Simulation summary

Sc2Be3P4 (space group P63mc) / r²SCAN / V/N: 15.6 Å3/atom
Cs3AgSi4 (space group Pmmn), temperature: 300 / Boltzmann equation in PET-MAD, on a structure that the potential relaxed and DFT didn't / mean LTC at 300 K (phonon Boltzmann equation, machine-learned force field): 0.34 W/(m·K) / lattice thermal conductivity (LTC) along the highest-LTC direction, MLFF-based BTE, 300 K: 0.46 W/(m·K) / lattice contribution to the thermal conductivity at 300 K, minimized over direction (Boltzmann equation, ML interatomic potential): 0.24 W/(m·K) / anisotropy factor κ_lat(max)/κ_lat(min) at T = 300 K from the BTE with MLIP force constants: 1.95 / mean lattice contribution to the thermal conductivity at 300 K with all elements monoisotopic (Boltzmann equation, machine-learnt potential): 0.34 W/(m·K) / average fractional linewidth Γ/ω at T = 300 K from the phonon BTE with an ML potential: 6.5 %
KCdGeF7 (space group C2) / r²SCAN / density: 4.29 g/cc / energy relative to competing phases: 15 meV per atom / cohesive energy of the solid: 3.95 eV/atom
anti-NiAs-type NbN / r²SCAN, for the best-conducting or the mean polarisation / photon energy at which the interband ε2 reaches 1 for the best-conducting or the mean polarization: 0.59 eV / Epl of the lowest plasmon mode (best-conducting or average polarization): 12.36 eV